First-principles data

A (001) film of TaNb2 (about 10 Å thick, with Ni for the outermost Nb) was studied in HSE12, where its computed band gap equals 0.00 eV.
The (11-20) surface of Co6PdNi (P3m1) (3.8 Å film) was studied in HSE, where its computed band gap equals 0.00 eV.
Within mBEEF, LaCr2SiGeC (P4mm) is found to have a computed band gap of 0.00 eV.
V2MoO6 (P4_2/mnm) was studied in HSE, where its computed band gap equals 0.00 eV.
Within HSE, a (100) film of TiCo4Ge6 (about 9 Å thick (on the ordered crystal's own axes), with Ir for the outermost Co) is found to have a computed band gap of 0.00 eV.
Within HSE, a nanosheet of MnAsSe4 (C2/m) (1 layer) is found to have a computed band gap of 0.00 eV.
The (11-20) surface plane of CaSnTeO6 (P312) (7.9 Å film) was studied in r²SCAN+D3(BJ)-ATM, where its computed band gap equals 2.07 eV.
Within HSE, the (10-10) surface plane of NbFe3Ga2 (P-3m1) (7.1 Å film) is found to have a computed band gap of 0.00 eV.
Within r²SCAN, the (10-10) surface plane of Ba6NiCu (P-31c) (13.2 Å film) is found to have a computed band gap of 0.00 eV.
The (0001) surface plane of palladium (R-3m) (6.8 Å film) was studied in HSE, where its computed band gap equals 0.00 eV. As measured, bulk Pd (Fm-3m) has a band gap of 0 eV (a metal, no gap).
A film with its surfaces parallel to the (10-10) planes of CaLa2Te3 (about 12 Å thick ({211} on the underlying cubic axes), with Y for the outermost La) was studied in GGA-PBEsol, where its computed band gap equals 0.00 eV.
Within GGA-PBEsol, Au3InSb (P3m1) is found to have a computed band gap of 0.00 eV.